DFT results

| compound | symmetry | system | method | remark | formation energy [eV] |
|---|---|---|---|---|---|
| tetragonal GeRu$_2$Sn | P4/mmm, #123 | neutral Ru antisite on the Sn site (Ru$_{\mathrm{Sn}}$), 32-atom cell, from the pure elements | DFT (LDA) | doubtful: it includes the strain energy of another functional's geometry | 1.73 |
| monoclinic Mg$_8$SrZn$_4$ | C2/m, #12 | neutral Zn antisite on the Mg site (Zn$_{\mathrm{Mg}}$) (12-fold site), 26-atom cell, from the pure elements | PET-OMAD-S (machine-learned potential) | - | -0.10 |
| orthorhombic MoNb$_2$TaW$_4$ | Pmmm, #47 | neutral vacant Ta site (Va$_{\mathrm{Ta}}$), 32-atom cell, from the pure elements | DFT-PBEsol | - | 3.88 |
| rhombohedral Ga$_2$In$_2$PSb$_3$ | R$\bar{3}$m, #166 | neutral vacant In site (Va$_{\mathrm{In}}$), 32-atom cell, from the pure elements | DFT (LDA) | doubtful: it includes the strain energy of another functional's geometry | 1.34 |
| orthorhombic AuMg$_5$Zn$_2$ | Fmmm, #69 | neutral Mg antisite on the Zn site (Mg$_{\mathrm{Zn}}$), 32-atom cell, from the pure elements | DFT-r2SCAN | - | 0.92 |
| RhZn7 | Fm-3m | neutral C interstitial, 32-atom cell, Zn-rich | PET-OMat-S (machine-learned potential) | - | 2.84 |
| orthorhombic CoScSn$_4$ | Fmmm, #69 | neutral Sc antisite on the Sn site (Sc$_{\mathrm{Sn}}$) (site 2 of 2), 24-atom cell, from the pure elements | DFT-HSE06 | doubtful: it includes the strain energy of another functional's geometry | -0.97 |
| tetragonal Al$_4$SiSr$_2$Zn$_3$ | P$\bar{4}$m2, #115 | neutral Si antisite on the Zn site (Si$_{\mathrm{Zn}}$) (4-fold site), 30-atom cell, from the pure elements | PET-MAD-S 1.6 (machine-learned potential) | - | 0.12 |
| rhombohedral BiKSTe | R3m, #160 | neutral vacant Te site (Va$_{\mathrm{Te}}$), 28-atom cell, from the pure elements | DFT-r2SCAN | - | 1.88 |
| Ta8Nb5 | P-1 | neutral Ta-on-Nb antisite (site 3 of 3), 26-atom cell, Ta-rich | DFT-r2SCAN | - | 0.03 |
| In6As5Sb | P-1 | neutral In-on-As antisite (site 2 of 3), 24-atom cell, from the pure elements | DFT-PBEsol | doubtful | 0.41 |
| rhombohedral Pt$_3$Se$_4$ | R$\bar{3}$m, #166 | neutral interstitial N (N$_{\mathrm{i}}$), 28-atom cell, Se-rich | PET-OMat-S (machine-learned potential) | doubtful: it includes the strain energy of another functional's geometry | 3.29 |
| tetragonal Ir$_4$Sn$_4$Sr$_3$ | I$\bar{4}$2m, #121 | neutral vacant Sn site (Va$_{\mathrm{Sn}}$), 33-atom cell, from the pure elements | MS-PBEl | doubtful: it includes the strain energy of another functional's geometry | 3.16 |
| CaCoNiGe2 | I-4m2 | neutral Ge interstitial, 25-atom cell, from the pure elements | DFT-HSE06 | doubtful: it includes the strain energy of another functional's geometry | 2.98 |
| monoclinic As$_4$Ga$_5$InP$_2$ | Cm, #8 | neutral In antisite on the Ga site (In$_{\mathrm{Ga}}$) (site 2 of 5), 36-atom cell, from the pure elements | MACE-MPA-0 (machine-learned potential) | - | 0.34 |
| monoclinic CSi$_3$Sn | Cm, #8 | neutral vacant Sn site (Va$_{\mathrm{Sn}}$) (4-fold site), 30-atom cell, from the pure elements | vdW-DF-cx | doubtful: it includes the strain energy of another functional's geometry | -0.61 |